First-principles data

wurtzite SiC, pressure 12 GPa, wurtzite (B4) input structure
functional: Vashishta (force field)
enthalpy relative to the P63mc phase (form 1): -3.38 meV per atom